Simulation summary

When β-white phosphorus is calculated with HSE06+D3(BJ), the calculated minimum direct band gap is 3.392 eV. As measured, it has a band gap of 1.9 eV (fibrous red phosphorus). We ran optB88-vdW on AlPt (Pm-3m, no. 221) (lattice fixed to that of ScPt) and found that its electronic DOS in a window of about ±0.2 eV centered on the Fermi energy is 0.399 states/eV per atom. When MoCo3 (Pm-3m, no. 221) is calculated with r2SCAN, the electronic DOS in a window of about ±0.2 eV centered on the Fermi energy is 0.590 states/eV per atom, the ⟨vF⟩ is 2.819 10⁵ m/s, the degree of spin polarisation around EF is 16.06 % and the maximum site-projected spin moment is 0.531 μ_B. When chromium gallium carbide (Cr2GaC) (C2/m, no. 12) is calculated with HSE06, the calculated band gap is 0.00 eV. Measurements on Cr2GaC (Cr2AlC type, P63/mmc) find a band gap of 0 eV (a metal, no gap). When CdLaAuGa (F-43m, no. 216) is calculated with HSE06, the electronic DOS in a window of about ±0.2 eV centered on the Fermi energy is 0.362 states/eV per atom, the G_Hill is 20.97 GPa, the Young's modulus E in the Hill approximation is 57.22 GPa, the c11 is 95.63 GPa, the c12 is 57.37 GPa and the c44 is 22.30 GPa. When LiTiRuP (F-43m, no. 216) is calculated with r2SCAN, the electron effective mass is 0.66 m₀. When Mn2Fe2PdNi (P2/m) is calculated with optPBE-vdW, the magnetic moment is 2.20 Bohr magnetons per atom. We ran PET-MAD-S 1.6 (machine-learned potential) on NbWSiC3 (P3m1) and found that its min. optical phonon freq. at Γ (imag. as negative) is 85.58 cm⁻¹. When ordered NbSi0.75Ge0.25S (I-42m, no. 121) is calculated with r2SCAN+rVV10, the mean atomic volume is 15.7 Å^3/atom. We ran r2SCAN on PbSi7 (Cmm2) and found that its E_form is 0.24 eV/atom. We ran r2SCAN on Nb3Co2Al3 (P-62m, no. 189) and found that its min. optical phonon freq. at Γ (imag. as negative) is 137.9 cm⁻¹. When CsRbCaClI3 (Imm2, no. 44) is calculated with MS-B86bl, the E_form is -1.80 eV/atom. We ran HSE06 on LaCo2Si (R-3m, no. 166) and found that its Debye temperature derived from elastic moduli is 299.9 K. When LiSn2I5 (C2, no. 5) (+2% strain along the [100] axis, no transverse cell relaxation) is calculated with r2SCAN, the avg. NN distance rNN is 2.993 angstrom, the minimum first-shell distance around I is 2.889 angstrom and the longest I–neighbour distance in the first coordination sphere is 3.456 angstrom. We ran MACE-MPA-0 (machine-learned potential) on LaFe2Ge2 (I4/mmm, no. 139) (+1.6% strain along the [100] axis, no transverse cell relaxation) (remark: without LO-TO splitting) and found that its top zone-centre optical mode is 252 cm⁻¹. We ran HSE06 on HfTiSb (P4/nmm, no. 129) and found that its E_form is -0.63 eV/atom. When PtSnSeS2 (C2/m, no. 12) is calculated with r2SCAN (remark: doubtful: it includes the strain energy of another functional's geometry), the E_form is -0.43 eV/atom. We ran r2SCAN+SOC on YAuZnAl2 (I4mm, no. 107) (lattice fixed to that of YCuZnAl2) and found that its electronic DOS in a window of about ±0.2 eV centered on the Fermi energy is 0.324 states/eV per atom. We ran r2SCAN on La2Rh4NiPdB2 (I4/mmm) and found that its electronic DOS in a window of about ±0.4 eV centered on the Fermi energy is 0.225 states/eV per atom, its frequency of the highest optical mode at Γ in the computed cell is 575.7 cm⁻¹ and its excess enthalpy over a mechanical mixture of P4/mmm LaRh2NiB and P4/mmm LaRh2PdB is -0.608 meV atom⁻¹. When Zr8AgAuIn2 (C2/m, no. 12) ((001)-plane biaxial strain: +1%) is calculated with HSE06, the mean atomic volume is 22.0 Å^3/atom. We ran HSE03 on HfZr3CN3 (Pmm2, no. 25) and found that its mean atomic volume is 12.1 Å^3/atom. We ran HSE12s on ordered In0.4Sc0.6N (C2/m, no. 12) and found that its calculated band gap is 2.46 eV. We ran PET-OMAD-S+D3(BJ) (machine-learned potential) on LiAgGa2Te4 (I-42m, no. 121) and found that its G_Hill is 14.02 GPa, its Young's modulus E in the Hill approximation is 37.82 GPa, its c11 is 53.97 GPa, its c12 is 34.92 GPa, its c13 is 35.70 GPa and its c33 is 54.09 GPa. We ran r2SCAN on WMoPt2 (Pmmm) and found that its mean atomic volume is 15.2 Å^3/atom. We ran PBEsol on aluminum monoxycarbide (Al2CO) (I-42d, no. 122) and found that its electron effective mass is 0.37 m₀. We ran PBEsol on Sr4HfPbO8 (P2/m, no. 10) (+2.25% shear, axes [001] and [010]) and found that its E(ε) − E(0) is 1.460 meV atom⁻¹ and its τ_shear is 1.386 GPa. We ran HSE06 on ZrScRu2Co4C2 (I4/mmm, no. 139) and found that its E_form is -0.25 eV/atom. When Ga5AlAs4Sb2 (Pmm2, no. 25) is calculated with SCAN+rVV10, the harmonic average of the effective mass of holes over crystal directions is 0.216 m₀. When CaCu4In (F-43m) (+1.5% uniaxial strain along [001]) is calculated with PET-OMat-S (machine-learned potential), the mean atomic volume is 16.0 Å^3/atom. We ran HSE06 on ZrNbAl4 (F-43m, no. 216) ((001) in-plane biaxial strain of +1%, no out-of-plane cell relaxation) and found that its calculated band gap is 0.00 eV. When BaSiTe3 (P-1, no. 2) is calculated with r2SCAN, the calculated minimum direct band gap is 1.516 eV. When ordered Sr0.5Ca0.5Ir2Ge2 (Cmmm, no. 65) ((001)-plane biaxial strain: +1%) is calculated with PBEsol (remark: without LO-TO splitting), the top zone-centre optical mode is 260 cm⁻¹.